## NaTlB2Cl8 [R-3]
r2SCAN+rVV10 shifted to the HSE06 gap results
n⊥c (λ = 589 nm): 1.82
refractive index at 589 nm for light polarized along c: 1.81

## monoclinic Br8 Ce1 Fe2 [C2/m, No. 12]
DFT-HSE06 results
computed electronic band gap: 0.52 eV

## La2YAl2 [Immm]
DFT-r2SCAN results
shortest Al–Al distance: 2.73 angstrom
shortest La–La distance: 3.12 angstrom
nearest-neighbour bond length d(Y–Al): 3.31 angstrom

## AgVF6 [C2/m]
GW (G0W0 from r2SCAN) results
computed Eg^dir: 2.12 eV
quasiparticle residue at the top of the valence band: 0.56
renormalisation factor Z at the conduction-band minimum: 0.58
computed band gap with SOC: 2.04 eV
computed direct band gap with SOC: 2.07 eV

## hexagonal Ag3 Cu2 Y3 [P6̄2m, No. 189]
DFT-r2SCAN results
real part of the relative permittivity at 633 nm: -4.2
imaginary dielectric function ε2(633 nm): 11

## tetragonal As2 Hf1 Pd1 [P4/nmm, No. 129]
DFT-r2SCAN results
Hf 5d partial density of states at the Fermi level per eV per Hf atom: 0.46
Pd 4d partial density of states at the Fermi level per eV per Pd atom: 0.99
As 4s partial density of states at the Fermi level per eV per As atom: 0.029
As 4p partial density of states at the Fermi level per eV per As atom: 0.40

## monoclinic Ba2 In3 Mg1 Pt2 [Cm, No. 8]
DFT-r2SCAN results
resistivity–mean free path product along the worst axis: 35.2 ×10⁻¹⁶ Ω m²

## α′-Ca(BH4)2 [I-42d]
DFT-r2SCAN results
EFG Vzz (Ca): -0.04 ×10²¹ V/m²
EFG asymmetry parameter η at the Ca site: 0.00
magnitude of the Ca quadrupole coupling constant: 0.039 MHz
highest zero-field quadrupole resonance frequency of the Ca nuclei: 0.008 MHz
EFG Vzz (B): 0.119 ×10²¹ V/m²
EFG asymmetry parameter η at the B site: 0.93

## CaAg3Al5 [Cmcm]
DFT-r2SCAN results
nearest-neighbour bond length d(Ag–Al): 2.54 angstrom
nearest-neighbour bond length d(Ca–Ag): 3.26 angstrom

## Na2OsCdH6 [P-3m1]
r2SCAN shifted to the HSE06 gap results
n⊥c (λ = 589 nm): 1.85
refractive index at 589 nm for light polarized along c: 2.22

## mawsonite (Cu₆Fe₂SnS₈)
r2SCAN shifted to the HSE06 gap results
computed absorption threshold measured from the band-gap energy: 0.33 eV
lowest photon energy with direct absorption coefficient α_dir ≥ 10 μm⁻¹: 1.55 eV
direct absorption coefficient at 589 nm: 52 per μm
photovoltaic efficiency limit of a 0.5 μm film from direct optical transitions: 23.5 %

## tetragonal La1 Sb1 Y1 [I4/mmm, No. 139]
r2SCAN+rVV10 results
μ0M: 0.21 T
electron spin polarisation at εF: 9 %

## cubic I1 K2 La1 O6 [Fm3̄m, No. 225]
r2SCAN shifted to the HSE06 gap results
n∞: 1.81
ε∞: 3.28
589 nm refractive index: 1.84
Abbe's number: 44
lowest photon energy with direct absorption coefficient α_dir ≥ 1 μm⁻¹: 5.24 eV
computed absorption threshold measured from the band-gap energy: 0.90 eV

## NbMnRuRh [F-43m]
DFT-r2SCAN results
avg. Bader charge (Nb): 1.33 e
avg. Bader charge (Mn): 0.69 e
avg. Bader charge (Ru): -0.96 e
avg. Bader charge (Rh): -1.06 e

## rhombohedral Mg3 Zr2 [R3̄m, No. 166]
DFT-r2SCAN results
cell volume per atom: 23.3 Å^3/atom

## tetragonal Pt6 Rh1 W1 [I4/mmm, No. 139]
DFT-r2SCAN results
real part of the relative permittivity at 633 nm: -16
imaginary dielectric function ε2(633 nm): 34

## tetragonal Au1 Cu2 Pt1 [P4/mmm, No. 123]
DFT-r2SCAN results
computed band gap with SOC: 0.00 eV

## monoclinic F8 Rh1 Sr2 [C2/m, No. 12]
DFT-r2SCAN results
mean Bader atomic volume of strontium: 16.5 Å3
mean Bader atomic volume of rhodium: 10.5 Å3
mean Bader atomic volume of fluorine: 15.5 Å3

## orthorhombic As1 Cr1 Li1 O1 [Pmma, No. 51]
DFT-r2SCAN results
density of states at the Fermi level: 0.10 per eV per atom

## trigonal Cl6 Hf1 K1 Na1 [P3̄1c, No. 163]
r2SCAN+rVV10 shifted to the HSE06 gap results
lowest photon energy with direct absorption coefficient α_dir ≥ 1 μm⁻¹: 5.78 eV
computed absorption threshold measured from the band-gap energy: 0.01 eV
lowest photon energy with direct absorption coefficient α_dir ≥ 10 μm⁻¹: 5.83 eV
direct absorption coefficient at 589 nm: 0.00 per μm
photovoltaic efficiency limit of a 0.5 μm film from direct optical transitions: 0.0 %

## tetragonal Al2 Pd5 Ta1 [I4/mmm, No. 139]
DFT-r2SCAN results
resistivity–mean free path product along the worst axis: 60.8 ×10⁻¹⁶ Ω m²
degree of spin polarization of the current: 3 %

## orthorhombic Au1 Sc2 Zn3 [Fmmm, No. 69]
DFT-r2SCAN results
real part of the relative permittivity at 633 nm: -6.3
imaginary dielectric function ε2(633 nm): 14

## Na2DyWO4(PO4) [Ibca]
DFT-r2SCAN results
5d-projected electron count per Dy site in the occupied bands: 1.2
VBM-referenced center of mass of the occupied Dy 5d partial DOS: -2.93 eV
5d-projected electron count per W site in the occupied bands: 3.2
VBM-referenced center of mass of the occupied W 5d partial DOS: -3.16 eV
3p-projected electron count per P site in the occupied bands: 1.0
VBM-referenced center of mass of the occupied P 3p partial DOS: -4.65 eV

## monoclinic C₁₅H₁₈Cl₂S₂ [C2/c, No. 15]
r2SCAN+rVV10 results
VBM-referenced center of mass of the occupied Cl 3p partial DOS: -2.98 eV